Ta4Ru3Al (P4/mmm) | r²SCAN+D3(BJ)-ATM | formation energy from the elements: -0.29 eV per atom
Ti2TaIr (P4/mmm, #123) | DFT (PBEsol) | formation energy from the elements: -0.50 eV per atom